Computed values

formula & system & theory & remark & IR intensity gain per cell, expressed as a single line of equal peak height [km/mol] \\
\hline
amorphous SiO2 surface with 4.1 OH groups per nm² & gain peak (mostly the O-C stretch of CH3 bonded to O; the higher in wavenumber of 2 such) in the infrared difference spectrum (after less before, reacting groups only, field normal to the surface, 20 cm-1 line width) of the step O-H* + O-Hf(OMe)3* → (O)2Hf(OMe)2* + MeOH (earlier: Hf(OMe)4 monomer binds at O-H and loses OMe as MeOH), cell covering 1.5 square nanometres & r2SCAN+rVV10 & not checked against measurements; one small patch, and a learned potential made the glass; the product may have lower forms & 320 \\